First-principles data

We ran ωB97M-V//ωB97X-D3(BJ) on the reactant complex (RC) of the protolysis AlF₃(g) + CH₃OH(g) → Al(CH₃O)F₂(g) + HF(g) (singlet) (remark: not checked against measurements) and found that its H − H(separated reactants) at 298 K is -140.6 kJ mol⁻¹. When the reactant complex of the gas-phase protolysis Ir(acac)(cod) + HI → Ir(cod)I + Hacac (singlet; Hacac: acetylacetone (enol), acac: acetylacetonate, cod: 1,5-cyclooctadiene) is calculated with ωB97M-V//ωB97X-D3(BJ) (remark: not checked against measurements), the H − H(separated reactants) at 298 K is -39.6 kJ mol⁻¹. When the complex of TaI₄ with CH₃I produced in the gas-phase abstraction reaction between TaI₅ and CH₃ (doublet) is calculated with PW6B95-D3(BJ)//ωB97X-D3(BJ) (remark: not checked against measurements; strong spin-orbit coupling is left out), the H − H(separated reactants) at 298 K is -86.3 kJ mol⁻¹. We ran PW6B95-D3(BJ)//ωB97X-D3(BJ) on the reactant complex of the gas-phase ligand exchange TiCpCl3 + BH3 → TiHCpCl2 + BH2Cl (singlet) (remark: not checked against measurements) and found that its H − H(separated reactants) at 298 K is -31.5 kJ mol⁻¹. When the reactant complex of the gas-phase ligand exchange Nb((CH3)3CN)(N(CH3)2)3 + Al(CH3)3 → Nb((CH3)3CN)(N(CH3)2)2(CH3) + Al(N(CH3)2)(CH3)2 (singlet) is calculated with PW6B95-D3(BJ)//ωB97X-D3(BJ) (remark: not checked against measurements), the H − H(separated reactants) at 298 K is -106.5 kJ mol⁻¹. When the reactant complex of the gas-phase oxidative addition Rh(acac)(CO) + CH3OH → RhH(CH3O)(acac)(CO) (singlet; acac: acetylacetonate) is calculated with ωB97M-V//ωB97X-D3(BJ) (remark: not checked against measurements), the H − H(separated reactants) at 298 K is -109.3 kJ mol⁻¹. When an intermediate of the gas-phase ligand exchange Ru(C2H5)Cp(CO)2 + AlH3 → RuH(C2H5)(CO)2 + AlH2Cp (singlet, with both the old and the new bonds) is calculated with r2SCAN-D4//ωB97X-D3(BJ) (remark: not checked against measurements), the H − H(separated reactants) at 298 K is -78.3 kJ mol⁻¹. When the reactant complex of the gas-phase insertion WH2Cp2 + SiH2 → WH(SiH3)Cp2 (singlet) is calculated with ωB97M-V//ωB97X-D3(BJ) (remark: not checked against measurements), the H − H(separated reactants) at 298 K is -96.5 kJ mol⁻¹. We ran PBE0-D3(BJ)//ωB97X-D3(BJ) on an intermediate in the gas-phase ligand metathesis HfF₄ + Al(C₂H₅)₃ → Hf(C₂H₅)F₃ + Al(C₂H₅)₂F (singlet, with both the old and the new bonds) (remark: not checked against measurements) and found that its H − H(separated reactants) at 298 K is -100.3 kJ mol⁻¹. We ran PBE0-D3(BJ)//ωB97X-D3(BJ) on the post-reaction complex of the gas-phase protolysis Co(CH₂CHCH₂)(CO)₃ + HCOOH → Co(HCOO)(CO)₃ + CH₃CHCH₂ (singlet) (remark: not checked against measurements) and found that its H − H(separated reactants) at 298 K is -26.4 kJ mol⁻¹. We ran PW6B95-D3(BJ)//ωB97X-D3(BJ) on the reactant complex of the gas-phase addition Mo((CH3)3CN)2(N(CH3)2)2 + H2O → Mo((CH3)3CNH)((CH3)3CN)(N(CH3)2)2(OH) (singlet) (remark: not checked against measurements) and found that its H − H(separated reactants) at 298 K is -21.0 kJ mol⁻¹. We ran ωB97M-V//ωB97X-D3(BJ) on the reactant complex of the gas-phase reaction MoO2Br2 + Si(NH2)(OSiH3)3 → MoO2(NH2)Br + SiBr(OSiH3)3 (singlet; second reactant: a molecular model of an amino group on oxide; surface modeled: silicon oxynitride) (remark: not checked against measurements) and found that its H − H(separated reactants) at 298 K is -84.5 kJ mol⁻¹. When the complex of Ni(CH₂CHCH₂)(SiH₃) with SiH₃CH₂CHCH₂ resulting from gas-phase silyl group transfer between Ni(CH₂CHCH₂)₂ and Si₂H₆ (singlet) is calculated with PW6B95-D3(BJ)//ωB97X-D3(BJ) (remark: not checked against measurements), the H − H(separated reactants) at 298 K is -49.1 kJ mol⁻¹. We ran ωB97M-V//ωB97X-D3(BJ) on the reactant complex of the gas-phase reaction Hf(CH3)2Cp2 + Si(OH)(CH3)(OSiH3)2 → Hf(OSi(CH3)(OSiH3)2)(CH3)Cp2 + CH4 (singlet; second reactant: a molecular model of a silanol beside a methyl; surface modeled: a low-k organosilicate) (remark: not checked against measurements) and found that its H − H(separated reactants) at 298 K is -29.6 kJ mol⁻¹. When an intermediate in the gas-phase ligand metathesis B(CH₃)₃ + BH₃ → BH(CH₃)₂ + BH₂CH₃ (singlet, with both the old and the new bonds) is calculated with ωB97M-V//ωB97X-D3(BJ) (remark: not checked against measurements), the H − H(separated reactants) at 298 K is -72.5 kJ mol⁻¹. When the complex between the products MoF₄ and HF of the gas-phase MoF₅ + H abstraction reaction (triplet) is calculated with PW6B95-D3(BJ)//ωB97X-D3(BJ) (remark: not checked against measurements), the H − H(separated reactants) at 298 K is -217.0 kJ mol⁻¹. When the product complex of the gas-phase ligand exchange Pt(acac)2 + BH3 → PtH(acac) + BH2OC(CH3)(CHC(CH3)(O)) (singlet; acac: acetylacetonate) is calculated with PW6B95-D3(BJ)//ωB97X-D3(BJ) (remark: not checked against measurements; a run didn't converge), the H − H(separated reactants) at 298 K is -159.2 kJ mol⁻¹. We ran PBE0-D3(BJ)//ωB97X-D3(BJ) on the reactant complex of the gas-phase ligand exchange Al(CH3CH(CH3)O)(CH3)2 + AlH3 → AlH(CH3)2 + AlH2(CH3CH(CH3)O) (singlet) (remark: not checked against measurements) and found that its H − H(separated reactants) at 298 K is -115.2 kJ mol⁻¹. When an intermediate of the gas-phase ligand exchange Cu(hfac)(vtms) + AlH3 → CuH(vtms) + AlH2(hfac) (singlet, with both the old and the new bonds; hfac: hexafluoroacetylacetonate, vtms: vinyltrimethylsilane, SiC5H12) is calculated with PBE0-D3(BJ)//ωB97X-D3(BJ) (remark: not checked against measurements), the H − H(separated reactants) at 298 K is -145.0 kJ mol⁻¹. When the reactant complex of the gas-phase reaction MoH2Cp2 + Si(O)(OSiH3)2 → MoH(OSiH(OSiH3)2)Cp2 (singlet; second reactant: a molecular model of a silanone, which is an Si=O; surface modeled: silica) is calculated with PW6B95-D3(BJ)//ωB97X-D3(BJ) (remark: not checked against measurements), the H − H(separated reactants) at 298 K is -115.7 kJ mol⁻¹. We ran PW6B95-D3(BJ)//ωB97X-D3(BJ) on the reactant complex of the gas-phase protolysis Rh(acac)(cod) + CH3OH → Rh(CH3O)(cod) + Hacac (singlet; Hacac: acetylacetone (enol), acac: acetylacetonate, cod: 1,5-cyclooctadiene) (remark: not checked against measurements) and found that its H − H(separated reactants) at 298 K is -26.0 kJ mol⁻¹. We ran r2SCAN-D4//ωB97X-D3(BJ) on the pre-reaction complex for the gas-phase abstraction reaction WOF₄ + H → WOF₃ + HF (doublet) (remark: not checked against measurements; strong spin-orbit coupling is left out) and found that its H − H(separated reactants) at 298 K is 0.6 kJ mol⁻¹. We ran PW6B95-D3(BJ)//ωB97X-D3(BJ) on the product complex of the gas-phase abstraction WH2Cp2 + OH → WHCp2 + H2O (doublet) (remark: not checked against measurements; strong spin-orbit coupling is left out) and found that its H − H(separated reactants) at 298 K is -203.8 kJ mol⁻¹. We ran PBE0-D3(BJ)//ωB97X-D3(BJ) on an intermediate of the gas-phase ligand exchange MoCp(CO)2(NO) + AlH3 → MoH(CO)2(NO) + AlH2Cp (singlet, with both the old and the new bonds) (remark: not checked against measurements) and found that its H − H(separated reactants) at 298 K is -43.5 kJ mol⁻¹. When the reactant complex for Al(CH₃)₃ + Si(OH)₂(OSiH₃)₂ → Al(OSi(OH)(OSiH₃)₂)(CH₃)₂ + CH₄ in the gas phase (singlet; second reactant: a molecular model of a geminal silanol; surface modeled: silica) is calculated with r2SCAN-D4//ωB97X-D3(BJ) (remark: not checked against measurements), the H − H(separated reactants) at 298 K is -80.7 kJ mol⁻¹. When an intermediate of the gas-phase ligand exchange Cu(iPr-amd) + Al(CH3)3 → Cu(CH3) + Al(iPr-amd)(CH3)2 (singlet, with both the old and the new bonds; iPr-amd: N,N'-diisopropylacetamidinate) is calculated with r2SCAN-D4//ωB97X-D3(BJ) (remark: not checked against measurements), the H − H(separated reactants) at 298 K is -252.7 kJ mol⁻¹. We ran PW6B95-D3(BJ)//ωB97X-D3(BJ) on the product-side complex on the gas-phase ligand-exchange pathway from TiF₄ + AlH₃ to TiHF₃ + AlH₂F (singlet) (remark: not checked against measurements) and found that its H − H(separated reactants) at 298 K is -107.9 kJ mol⁻¹. We ran ωB97M-V//ωB97X-D3(BJ) on the reactant complex of the gas-phase abstraction Ir(EtCp)(cod) + CH3 → Ir(cyclo[C(CHCH3)CHCHCHCH])(cod) + CH4 (doublet; cod: 1,5-cyclooctadiene) (remark: not checked against measurements) and found that its H − H(separated reactants) at 298 K is -3.6 kJ mol⁻¹. When the pre-reaction complex of the gas-phase insertion AlH(CH₃)₂ + SiH₂ → AlH(SiH₂CH₃)(CH₃) (singlet) is calculated with ωB97M-V//ωB97X-D3(BJ) (remark: not checked against measurements), the H − H(separated reactants) at 298 K is -179.2 kJ mol⁻¹. When the reactant complex of the gas-phase oxidative addition RhCp(CO) + H2O → RhHCp(OH)(CO) (singlet) is calculated with PBE0-D3(BJ)//ωB97X-D3(BJ) (remark: not checked against measurements), the H − H(separated reactants) at 298 K is -71.3 kJ mol⁻¹. When the pre-reaction complex for the gas-phase abstraction reaction In(CH₃)₃ + Cl → In(CH₂)(CH₃)₂ + HCl (doublet) is calculated with PW6B95-D3(BJ)//ωB97X-D3(BJ) (remark: not checked against measurements), the H − H(separated reactants) at 298 K is -182.7 kJ mol⁻¹. We ran ωB97M-V//ωB97X-D3(BJ) on the WCl₅···cyclo[CH₂SiH₂CH₂SiH₂] reactant complex leading to W(CH₂SiH₂CH₂SiH₂Cl)Cl₄ in the gas phase (doublet; second reactant: a molecular model of a carbosilane ring of two Si; surface modeled: a low-k organosilicate) (remark: not checked against measurements; strong spin-orbit coupling is left out) and found that its H − H(separated reactants) at 298 K is -31.8 kJ mol⁻¹.